Simulation summary

Formula & Space group & System & Method & Result \\
\hline
tetragonal CsCuC$_{2}$ & P4/mmm, #123 & lattice parameters set to RbCuC$_{2}$ values & HSE06 & computed smallest direct gap 2.727 eV; median photon energy hν for optical transitions 8.925 eV \\
orthorhombic ScAl$_{2}$N$_{3}$ & Amm2, #38 & - & HSE06 & computed smallest direct gap 3.452 eV \\